Relaxed structures from a DFT study of an N vacancy near the interface of SiO2 on the polar faces of Al0.25Ga0.75N

They can include metastable forms and reference structures, such as a clean host or a free molecule. Learned potentials proposed many of the starting structures, and made any amorphous part.

A periodic cell (Al20Ga59H6N74O73Si33, charge -2, net moment 1 μB), relaxed in r2SCAN:
265
Lattice="11.4786 0 0 -0.4415 11.4701 0 0.8757 -0.6175 24.9292" pbc="T T T"
N 2.244 8.839 0.401
N 8.439 7.183 0.488
N 4.566 11.053 0.543
N 9.34 4.157 0.643
N 5.374 7.927 0.65
N 6.188 4.892 0.711
N 3.243 5.719 0.678
N 0.1 6.449 0.66
N 1.807 0.411 0.818
N 7.16 1.901 0.828
N 0.972 3.402 0.792
N 10.687 9.563 0.796
N 7.723 10.321 0.798
N 10.306 1.135 0.882
N 4.07 2.701 0.908
Ga 7.972 5.404 1.243
Ga 1.863 7.029 1.237
Ga 10.237 7.714 1.219
Ga 4.038 9.294 1.195
Al 0.985 10.059 1.241
Ga 6.729 0.084 1.328
Ga 3.682 0.848 1.266
Ga 11.092 4.701 1.308
Ga 7.16 8.518 1.297
Al 0.525 1.666 1.408
Ga 8.944 2.392 1.377
Ga 2.723 3.976 1.395
Al 4.964 6.171 1.352
Al 9.422 10.856 1.405
Ga 5.845 3.166 1.474
N 1.029 9.966 3.135
N 3.653 0.854 3.218
N 11.097 4.696 3.243
N 7.963 5.446 3.217
N 4.943 6.216 3.245
N 1.908 7.008 3.212
N 10.206 7.719 3.182
N 7.091 8.486 3.23
N 4.04 9.223 3.177
N 6.699 0.091 3.263
N 0.544 1.668 3.255
N 8.897 2.41 3.31
N 2.739 4.001 3.316
N 9.371 10.798 3.268
N 5.838 3.204 3.375
Ga 1.866 0.33 3.802
Al 5.354 7.989 3.849
Al 2.315 8.759 3.845
Ga 10.713 9.506 3.835
Ga 10.254 1.132 3.894
Ga 4.045 2.64 3.929
Ga 0.965 3.443 3.916
Ga 9.324 4.208 3.907
Al 6.246 4.968 3.911
Al 3.198 5.745 3.887
Ga 0.1 6.481 3.852
Ga 8.444 7.22 3.874
Ga 7.581 10.281 3.898
Ga 4.487 11.032 3.914
Ga 7.133 1.873 3.952
N 1.781 0.326 5.688
N 5.345 8.019 5.748
N 10.218 1.123 5.814
N 4.027 2.651 5.84
N 0.925 3.459 5.836
N 9.371 4.214 5.845
N 6.25 4.961 5.8
N 3.164 5.761 5.78
N 0.121 6.448 5.815
N 8.444 7.234 5.817
N 2.334 8.735 5.756
N 10.683 9.502 5.772
N 7.53 10.311 5.84
N 4.501 11.014 5.845
N 7.104 1.836 5.878
Ga 0.533 1.624 6.409
Ga 8.889 2.397 6.443
Ga 2.72 3.957 6.446
Al 11.114 4.696 6.439
Al 1.865 6.989 6.399
Ga 10.228 7.729 6.421
Al 4.071 9.268 6.433
Ga 0.986 10.04 6.391
Ga 9.339 10.79 6.402
Al 6.646 0.083 6.471
Ga 5.79 3.167 6.484
Ga 8.001 5.451 6.507
Ga 4.939 6.243 6.499
Ga 7.1 8.505 6.479
Ga 3.496 0.848 6.627
N 0.57 1.594 8.334
N 11.114 4.673 8.32
N 1.867 6.981 8.296
N 4.149 9.154 8.327
N 1.01 10.105 8.348
N 9.339 10.778 8.329
N 6.652 0.085 8.358
N 8.891 2.383 8.356
N 5.764 3.195 8.439
N 2.739 3.993 8.383
N 10.209 7.748 8.357
N 7.086 8.466 8.438
N 7.966 5.423 8.457
N 5.01 6.217 8.489
Al 2.087 0.461 8.803
Ga 10.256 1.106 8.921
Ga 0.074 6.47 8.923
Ga 2.346 8.783 8.873
Ga 10.688 9.541 8.944
Ga 7.116 1.869 9.025
Al 3.988 2.711 8.987
Ga 0.984 3.383 8.999
Ga 9.353 4.153 9.017
Ga 7.554 10.287 8.984
Al 6.255 4.921 9.144
Ga 3.21 5.728 9.054
Ga 8.455 7.223 9.089
Al 5.381 7.979 9.142
Ga 4.391 11.031 9.055
N 1.863 0.39 10.788
N 10.254 1.12 10.829
N 11.597 6.5 10.845
N 2.305 8.729 10.833
Ga 3.745 0.849 10.924
N 4.063 2.757 10.852
N 0.961 3.318 10.95
N 9.396 4.098 10.937
N 10.694 9.547 10.93
N 7.621 10.292 10.903
N 7.226 1.89 10.956
N 8.493 7.226 11.033
N 6.298 4.925 11.11
N 3.154 5.746 11.059
N 5.333 8.014 11.108
Al 1.829 6.994 11.238
Ga 1.016 10.08 11.175
N 4.548 10.888 11.239
Ga 9.365 10.833 11.434
Al 0.523 1.538 11.464
Al 8.982 2.347 11.549
Ga 11.174 4.675 11.494
Ga 6.721 0.114 11.6
Ga 5.814 3.074 11.618
Ga 2.71 3.872 11.7
Ga 8.139 5.402 11.694
Ga 10.277 7.743 11.693
Ga 7.173 8.539 11.664
Ga 4.956 6.205 11.817
Al 3.941 9.218 11.759
O 11.758 0.962 13.095
O 9.357 2.126 13.238
O 5.399 2.194 13.167
H 2.689 3.823 13.226
O 11.423 5.159 13.231
H 10.509 7.902 13.201
O 7.095 0.036 13.35
O 3.026 9.037 13.284
O 8.741 5.299 13.416
O 7.54 8.939 13.425
O 5.015 6.224 13.667
O 9.177 11.016 13.766
Si 10.368 1.07 13.914
Si 7.583 10.422 14.044
Si 10.148 5.244 14.199
Si 5.423 2.378 14.742
Si 3.238 9.171 14.883
O 6.516 3.567 15.012
O 4.347 10.333 15.008
Si 4.391 6.329 15.146
O 3.907 2.726 15.222
O 10.29 4.002 15.235
O 10.216 6.542 15.218
O 3.161 5.257 15.284
O 10.772 1.459 15.44
O 3.751 7.773 15.457
O 6.996 10.432 15.571
O 5.882 1.139 15.682
O 1.315 3.252 15.67
Si 2.848 3.765 15.833
O 1.922 9.496 15.811
Si 5.502 11.016 15.9
Si 11.23 2.937 15.973
O 8.005 5.482 16.125
Si 7.35 3.987 16.309
O 5.428 6.215 16.422
Si 9.141 6.632 16.402
O 8.731 8.211 16.607
O 10.967 9.666 16.706
O 8.393 2.864 16.826
Si 1.034 9.392 17.16
O 3.13 3.817 17.413
Si 9.534 9.369 17.42
O 5.097 10.628 17.418
O 6.286 4.075 17.546
O 10.873 2.994 17.573
O 8.641 10.698 17.721
Si 5.851 5.6 17.867
O 9.722 6.218 17.865
O 1.117 7.956 17.964
Si 9.348 2.885 18.143
O 1.517 10.551 18.218
O 7.15 6.215 18.674
Si 3.26 4.635 18.771
O 4.568 5.599 18.842
O 9.952 8.878 18.915
Si 5.506 -0.386 18.958
O 9.171 1.531 18.995
O 1.973 5.592 18.958
Si 8.686 5.733 19.018
Si 8.588 0.032 19.065
O 4.559 0.928 19.131
O 8.894 4.121 19.109
O 7.01 0.076 19.294
Si 1.504 7.096 19.301
Si 1.754 -0.353 19.731
O 3.426 3.456 19.847
O 4.575 9.784 19.828
O 2.14 1.205 19.917
O 2.74 7.865 19.999
Si 3.62 1.876 20.072
Si 10.059 9.812 20.24
O 11.263 10.878 20.169
O 9.113 6.434 20.403
O 11.757 6.862 20.365
O 8.732 10.712 20.362
Si 3.37 9.165 20.724
O 2.234 10.316 20.789
Si 10.372 7.111 21.155
O 10.242 8.707 21.383
O 4.329 1.9 21.515
O 5.761 -0.264 22.074
O 3.667 8.709 22.263
Si 5.226 1.147 22.596
O 10.216 6.48 22.678
O 6.163 8.622 23.111
O 5.314 4.169 23.203
O 1.556 7.302 23.173
O 10.143 1.911 23.331
O 8.747 4.101 23.322
O 11.472 4.229 23.252
O 2.72 4.715 23.294
O 1.501 0.878 23.438
O 6.424 1.927 23.363
O 7.406 6.257 23.369
O 8.158 -0.564 23.521
O 4.676 6.595 23.486
O 8.732 8.335 23.508
Si 2.667 8.391 23.524
Ga 5.977 10.349 23.513
Ga 1.145 5.572 23.644
O 1.936 9.86 23.618
O 10.29 10.363 23.57
O 4.086 0.633 23.709
Ga 6.989 3.718 23.708
Si 8.957 6.757 23.683
Ga 11.234 0.6 23.843
Si 10.168 3.453 23.759
Si 4.171 5.074 23.81
Si 6.139 7.226 23.805
Si 2.66 -0.061 23.993
Si 8.822 9.862 23.961
H 7.993 1.254 24.732
H 1.877 2.788 24.696
H 11.5 9.033 24.705
H 5.041 2.143 24.826

A periodic cell (Al20Ga59H6N74O73Si33, charge -1), relaxed in r2SCAN:
265
Lattice="11.4786 0 0 -0.4415 11.4701 0 0.8757 -0.6175 24.9292" pbc="T T T"
N 2.258 8.864 0.424
N 8.455 7.203 0.494
N 4.582 11.077 0.558
N 9.355 4.174 0.656
N 6.203 4.918 0.713
N 3.256 5.743 0.682
N 0.114 6.467 0.671
N 5.386 7.954 0.662
N 1.829 0.433 0.838
N 7.181 1.915 0.841
N 0.983 3.413 0.808
N 10.709 9.585 0.823
N 7.737 10.343 0.818
N 10.328 1.152 0.906
N 4.088 2.722 0.921
Ga 7.989 5.426 1.24
Ga 1.876 7.053 1.238
Ga 10.253 7.733 1.221
Ga 4.053 9.321 1.206
Ga 6.741 0.1 1.343
Ga 3.699 0.869 1.277
Ga 11.107 4.719 1.311
Al 4.978 6.195 1.35
Ga 7.175 8.538 1.301
Al 1.005 10.087 1.266
Al 0.548 1.677 1.434
Ga 8.965 2.409 1.385
Ga 2.735 4.001 1.384
Al 9.437 10.875 1.419
Ga 5.871 3.189 1.464
N 3.674 0.886 3.239
N 7.988 5.471 3.218
N 4.96 6.244 3.247
N 1.922 7.038 3.219
N 10.226 7.742 3.192
N 7.108 8.508 3.241
N 4.056 9.258 3.204
N 1.05 10.006 3.175
N 6.706 0.107 3.288
N 0.575 1.671 3.291
N 8.921 2.424 3.324
N 2.747 4.034 3.308
N 11.115 4.712 3.252
N 9.384 10.816 3.289
N 5.874 3.232 3.368
Ga 10.728 9.525 3.842
Ga 1.907 0.358 3.855
Ga 10.274 1.146 3.907
Ga 4.072 2.691 3.885
Ga 0.982 3.461 3.916
Ga 9.341 4.227 3.905
Al 6.271 4.999 3.896
Al 3.212 5.775 3.876
Ga 0.116 6.5 3.85
Ga 8.463 7.243 3.875
Al 5.37 8.015 3.851
Al 2.332 8.783 3.857
Ga 7.595 10.299 3.91
Ga 4.495 11.066 3.944
Ga 7.155 1.889 3.951
N 1.872 0.363 5.781
N 10.255 1.13 5.835
N 4.07 2.747 5.787
N 0.941 3.467 5.844
N 9.387 4.225 5.849
N 6.281 5.003 5.786
N 3.18 5.796 5.773
N 0.134 6.461 5.821
N 8.466 7.259 5.823
N 5.357 8.052 5.756
N 2.348 8.753 5.775
N 10.706 9.526 5.785
N 7.128 1.846 5.884
N 7.537 10.332 5.86
N 4.481 11.067 5.907
Ga 0.561 1.638 6.433
Ga 8.916 2.406 6.441
Ga 5.844 3.211 6.442
Ga 2.73 4.001 6.413
Al 11.128 4.706 6.434
Al 1.874 7.003 6.397
Ga 10.247 7.746 6.425
Al 4.08 9.287 6.444
Ga 1.005 10.049 6.396
Ga 9.352 10.8 6.414
Al 6.654 0.102 6.497
Ga 8.028 5.475 6.502
Ga 4.957 6.267 6.484
Ga 7.116 8.52 6.484
Ga 3.576 1.013 6.623
N 11.127 4.657 8.319
N 1.875 6.956 8.297
N 4.145 9.15 8.342
N 9.351 10.77 8.344
N 6.632 0.077 8.39
N 0.62 1.563 8.371
N 8.921 2.368 8.357
N 5.823 3.211 8.399
N 2.75 3.965 8.356
N 10.22 7.742 8.367
N 7.091 8.463 8.446
N 1.017 10.066 8.36
N 7.987 5.425 8.454
N 5.019 6.213 8.477
Al 4.056 2.701 8.819
Al 1.991 0.336 8.912
Ga 10.268 1.09 8.944
Ga 0.077 6.454 8.925
Ga 2.35 8.741 8.893
Ga 7.143 1.861 9.013
Ga 0.99 3.382 8.997
Ga 9.363 4.145 9.015
Ga 3.224 5.704 9.035
Ga 10.681 9.523 8.975
Ga 7.561 10.28 8.998
Al 6.276 4.925 9.126
Ga 8.462 7.219 9.095
Al 5.388 7.966 9.145
Ga 4.387 10.962 9.131
N 4.044 2.605 10.684
N 10.254 1.093 10.848
N 11.595 6.47 10.847
N 2.31 8.677 10.846
N 1.849 0.34 10.854
N 7.23 1.864 10.945
N 0.962 3.287 10.944
N 9.399 4.073 10.933
N 7.634 10.264 10.913
Ga 3.735 0.754 11.025
N 3.16 5.686 11.032
N 8.485 7.198 11.038
N 10.701 9.522 10.964
N 6.279 4.88 11.09
N 5.329 7.982 11.111
Al 1.832 6.933 11.235
Ga 1.021 10.009 11.262
N 4.572 10.838 11.258
Al 0.507 1.521 11.497
Ga 11.172 4.649 11.501
Ga 9.368 10.809 11.493
Ga 6.749 0.088 11.597
Al 8.981 2.329 11.554
Ga 5.788 3.02 11.553
Ga 2.735 3.798 11.618
Ga 8.13 5.367 11.69
Ga 10.27 7.703 11.71
Ga 7.17 8.512 11.674
Ga 4.953 6.166 11.809
Al 3.941 9.171 11.784
O 11.753 0.952 13.125
O 5.308 2.185 13.11
H 2.856 3.682 13.134
O 9.348 2.109 13.241
O 11.427 5.136 13.232
H 10.503 7.867 13.216
O 7.096 0.042 13.348
O 2.951 9.104 13.274
O 8.744 5.274 13.401
O 7.515 8.93 13.431
O 4.989 6.219 13.648
O 9.17 10.996 13.737
Si 10.354 1.058 13.931
Si 7.565 10.413 14.049
Si 10.145 5.224 14.198
Si 5.386 2.364 14.698
Si 3.194 9.177 14.881
O 6.498 3.54 14.955
O 4.365 10.277 14.991
Si 4.341 6.312 15.122
O 3.879 2.705 15.205
O 10.277 3.978 15.224
O 3.13 5.217 15.237
O 10.202 6.525 15.208
O 3.648 7.738 15.392
O 10.737 1.436 15.459
O 5.849 1.119 15.624
O 6.987 10.437 15.574
O 1.292 3.217 15.665
Si 2.821 3.741 15.827
O 1.909 9.536 15.827
Si 5.482 11.006 15.894
Si 11.206 2.919 15.983
O 7.969 5.482 16.08
Si 7.317 3.984 16.264
O 5.374 6.235 16.399
Si 9.114 6.623 16.384
O 8.719 8.206 16.588
O 10.948 9.67 16.701
O 8.361 2.87 16.802
Si 1.012 9.412 17.174
O 3.105 3.818 17.401
Si 9.515 9.364 17.413
O 5.055 10.645 17.408
O 6.237 4.078 17.484
O 10.838 2.995 17.575
O 8.614 10.688 17.711
Si 5.816 5.6 17.835
O 9.687 6.198 17.844
O 1.109 7.973 17.967
Si 9.305 2.884 18.13
O 1.485 10.572 18.231
O 7.119 6.207 18.642
Si 3.232 4.635 18.764
O 4.545 5.593 18.824
O 1.948 5.597 18.944
O 9.935 8.877 18.908
Si 5.471 -0.377 18.954
O 9.133 1.527 18.973
Si 8.651 5.726 19.004
Si 8.557 0.026 19.051
O 4.53 0.939 19.134
O 8.846 4.114 19.099
O 6.979 0.073 19.278
Si 1.488 7.102 19.3
Si 1.724 -0.347 19.751
O 3.393 3.46 19.843
O 4.542 9.796 19.825
O 2.119 1.205 19.955
O 2.728 7.856 20.009
Si 3.598 1.883 20.085
Si 10.029 9.814 20.235
O 11.231 10.884 20.18
O 9.088 6.431 20.385
O 11.736 6.873 20.359
O 8.699 10.71 20.35
Si 3.347 9.165 20.727
O 2.198 10.302 20.799
Si 10.344 7.114 21.139
O 10.201 8.708 21.378
O 4.327 1.921 21.52
O 5.772 -0.237 22.078
O 3.665 8.723 22.267
Si 5.232 1.172 22.599
O 10.201 6.487 22.666
O 6.169 8.65 23.123
O 5.327 4.2 23.202
O 1.557 7.328 23.201
O 8.76 4.12 23.335
O 11.483 4.247 23.266
O 2.73 4.737 23.301
O 10.155 1.923 23.355
O 6.428 1.953 23.373
O 7.409 6.278 23.381
O 8.175 -0.54 23.54
O 1.517 0.902 23.462
O 4.681 6.626 23.5
Si 2.675 8.413 23.536
O 8.737 8.354 23.532
Ga 5.992 10.379 23.515
Ga 1.155 5.591 23.648
O 1.95 9.883 23.641
O 10.309 10.376 23.597
O 4.102 0.654 23.723
Ga 6.999 3.743 23.703
Si 8.963 6.774 23.686
Si 10.18 3.469 23.768
Si 4.182 5.101 23.81
Si 6.147 7.254 23.813
Ga 11.252 0.616 23.858
Si 2.677 -0.038 24.01
Si 8.835 9.882 23.977
H 8.022 1.259 24.745
H 1.878 2.782 24.712
H 11.528 9.061 24.731
H 5.061 2.154 24.838

A periodic cell (Al20Ga59H6N74O73Si33, net moment 1 μB), relaxed in r2SCAN:
265
Lattice="11.4786 0 0 -0.4415 11.4701 0 0.8757 -0.6175 24.9292" pbc="T T T"
N 2.298 8.85 0.45
N 8.496 7.185 0.492
N 4.626 11.072 0.585
N 9.403 4.161 0.686
N 6.243 4.904 0.743
N 3.295 5.727 0.718
N 0.16 6.453 0.707
N 5.422 7.944 0.689
N 1.032 3.398 0.848
N 7.786 10.335 0.846
N 1.882 0.423 0.864
N 10.378 1.137 0.935
N 7.23 1.906 0.869
N 4.136 2.707 0.948
N 10.757 9.575 0.852
Ga 10.295 7.722 1.236
Ga 4.094 9.313 1.223
Ga 3.747 0.857 1.307
Ga 11.155 4.706 1.34
Ga 8.034 5.414 1.253
Ga 1.92 7.043 1.267
Ga 7.222 8.525 1.311
Al 1.055 10.078 1.292
Ga 6.79 0.09 1.361
Ga 9.017 2.397 1.411
Ga 2.785 3.984 1.418
Al 5.021 6.184 1.374
Al 9.485 10.863 1.448
Al 0.598 1.66 1.465
Ga 5.918 3.178 1.492
N 8.044 5.463 3.241
N 10.28 7.735 3.216
N 4.109 9.248 3.23
N 1.107 10.003 3.211
N 6.769 0.097 3.313
N 3.732 0.874 3.278
N 0.636 1.651 3.33
N 2.806 4.017 3.35
N 11.173 4.7 3.286
N 5.012 6.235 3.274
N 1.974 7.03 3.253
N 7.164 8.498 3.261
N 9.444 10.806 3.321
N 8.983 2.411 3.356
N 5.926 3.22 3.403
Ga 1.97 0.346 3.898
Ga 10.335 1.132 3.942
Ga 4.13 2.675 3.92
Ga 1.035 3.445 3.946
Ga 9.396 4.219 3.926
Al 6.327 4.993 3.912
Al 3.266 5.767 3.899
Ga 0.167 6.493 3.874
Ga 8.52 7.236 3.894
Al 5.427 8.007 3.866
Al 2.385 8.775 3.886
Ga 10.787 9.515 3.87
Ga 7.658 10.288 3.93
Ga 4.562 11.048 3.947
Ga 7.216 1.88 3.971
N 1.97 0.359 5.85
N 4.135 2.717 5.843
N 6.342 5.001 5.807
N 3.238 5.785 5.801
N 8.532 7.262 5.85
N 5.418 8.049 5.777
N 2.406 8.75 5.811
N 10.781 9.526 5.819
N 10.336 1.119 5.879
N 7.199 1.843 5.909
N 1.001 3.451 5.879
N 9.448 4.22 5.875
N 0.189 6.457 5.851
N 7.615 10.327 5.891
N 4.569 11.046 5.923
Ga 2.786 3.99 6.43
Al 1.929 6.998 6.419
Al 6.74 0.098 6.51
Ga 0.64 1.625 6.484
Ga 8.991 2.4 6.46
Ga 5.919 3.211 6.458
Al 11.189 4.7 6.453
Ga 8.093 5.477 6.516
Ga 5.019 6.266 6.494
Ga 10.312 7.753 6.462
Ga 7.178 8.517 6.502
Al 4.139 9.272 6.462
Ga 1.069 10.044 6.454
Ga 9.431 10.788 6.457
Ga 3.705 0.948 6.603
N 11.192 4.651 8.34
N 1.927 6.954 8.322
N 6.695 0.096 8.41
N 0.716 1.544 8.435
N 8.994 2.365 8.381
N 5.896 3.231 8.417
N 2.809 3.948 8.37
N 10.286 7.761 8.412
N 4.186 9.175 8.367
N 1.069 10.066 8.421
N 9.432 10.761 8.396
N 8.052 5.44 8.471
N 5.075 6.234 8.492
N 7.143 8.475 8.469
Al 4.138 2.729 8.847
Ga 0.125 6.45 8.944
Ga 2.39 8.741 8.93
Ga 10.337 1.086 8.981
Ga 7.212 1.885 9.022
Ga 1.048 3.379 9.032
Ga 9.425 4.152 9.02
Ga 3.283 5.701 9.023
Ga 7.636 10.282 9.012
Al 2.007 0.293 9.084
Al 6.338 4.949 9.126
Ga 8.525 7.236 9.11
Ga 10.776 9.525 9.082
Ga 4.437 11.011 9.077
Al 5.437 7.989 9.156
N 4.094 2.647 10.686
N 10.318 1.102 10.884
N 9.444 4.085 10.932
N 0.162 6.469 10.87
N 2.374 8.659 10.87
N 7.707 10.273 10.931
N 2.004 0.366 11.02
N 7.27 1.895 10.97
N 1.004 3.291 10.978
N 3.214 5.693 11.011
N 6.319 4.904 11.086
N 8.543 7.226 11.054
N 10.842 9.56 11.085
N 4.567 10.972 11.105
Al 1.885 6.925 11.197
N 5.356 8.045 11.152
Ga 6.815 0.095 11.54
Ga 3.828 0.954 11.507
Ga 5.823 3.05 11.537
Ga 11.208 4.654 11.522
Ga 9.448 10.813 11.54
Al 0.564 1.524 11.568
Al 9.033 2.35 11.561
Ga 2.771 3.849 11.608
Ga 1.194 10.02 11.613
Ga 8.168 5.386 11.661
Ga 10.34 7.721 11.748
Ga 7.226 8.524 11.697
Al 3.957 9.292 11.687
Ga 4.985 6.187 11.799
O 5.057 1.988 13.003
H 2.892 3.711 13.121
O 2.635 9.732 13.122
O 11.735 0.941 13.189
O 7.002 -0.015 13.314
O 9.33 2.113 13.252
O 11.399 5.115 13.264
H 10.546 7.837 13.262
O 8.701 5.239 13.377
O 7.514 8.921 13.464
O 4.994 6.02 13.626
O 9.116 11.014 13.763
Si 10.315 1.063 13.968
Si 7.518 10.414 14.056
Si 10.091 5.218 14.188
Si 5.202 2.27 14.621
O 3.274 7.686 14.602
Si 2.996 9.267 14.686
O 6.385 3.404 14.754
O 4.393 10.034 14.886
Si 4.139 6.347 14.953
O 3.73 2.714 15.129
O 10.154 3.984 15.224
O 2.989 5.223 15.224
O 10.105 6.534 15.172
O 5.598 1.008 15.536
O 10.638 1.443 15.504
O 6.914 10.467 15.572
O 1.155 3.229 15.681
Si 2.688 3.743 15.813
O 1.899 9.534 15.84
Si 5.364 10.91 15.843
O 7.755 5.579 15.884
Si 11.07 2.941 16.015
Si 7.121 4.064 16.053
O 5.036 6.58 16.324
Si 8.952 6.656 16.282
O 8.642 8.255 16.511
O 10.925 9.648 16.645
O 8.13 2.998 16.732
O 5.919 4.266 17.128
Si 0.968 9.387 17.176
Si 9.475 9.382 17.345
O 4.857 10.567 17.331
O 2.98 3.783 17.381
O 10.621 3.054 17.58
O 8.616 10.736 17.619
Si 5.584 5.761 17.653
O 9.467 6.169 17.741
O 1.069 7.927 17.919
Si 9.061 2.958 18.072
O 1.432 10.532 18.246
O 6.915 6.276 18.478
Si 3.126 4.607 18.741
O 4.383 5.635 18.718
O 9.875 8.902 18.846
Si 5.356 -0.46 18.887
Si 8.464 0.028 18.947
O 8.873 1.579 18.87
Si 8.424 5.773 18.919
O 1.82 5.534 18.968
O 6.888 -0.079 19.139
O 4.476 0.892 19.099
O 8.567 4.159 19.059
Si 1.377 7.057 19.281
Si 1.677 -0.375 19.771
O 3.385 3.431 19.805
O 4.436 9.73 19.78
O 2.095 1.174 19.974
O 2.603 7.804 20.023
Si 3.58 1.852 20.073
Si 9.944 9.835 20.183
O 11.177 10.87 20.182
O 8.898 6.49 20.283
O 11.571 6.879 20.273
O 8.641 10.77 20.259
Si 3.264 9.105 20.719
O 2.134 10.258 20.819
Si 10.18 7.119 21.055
O 10.039 8.713 21.321
O 4.349 1.893 21.49
O 5.795 -0.255 22.078
O 3.648 8.665 22.242
Si 5.256 1.162 22.586
O 10.1 6.458 22.564
O 5.35 4.187 23.233
O 1.554 7.324 23.245
O 6.158 8.646 23.155
O 11.485 4.283 23.285
O 2.757 4.715 23.339
O 6.454 1.94 23.362
O 10.207 1.918 23.383
O 8.784 4.104 23.378
O 7.403 6.262 23.401
O 1.556 0.89 23.494
O 4.688 6.616 23.538
Ga 6.027 10.383 23.524
O 8.214 -0.553 23.564
O 8.742 8.338 23.573
Si 2.701 8.391 23.552
O 10.348 10.355 23.616
O 4.137 0.661 23.73
Ga 7.023 3.722 23.723
Ga 1.192 5.582 23.681
Si 8.96 6.752 23.682
O 2.008 9.875 23.667
Si 10.213 3.464 23.796
Si 4.208 5.084 23.846
Si 6.155 7.247 23.84
Ga 11.291 0.597 23.883
Si 2.724 -0.045 24.033
Si 8.874 9.867 24.002
H 8.074 1.254 24.772
H 1.931 2.763 24.751
H 11.578 9.054 24.76
H 5.104 2.131 24.864
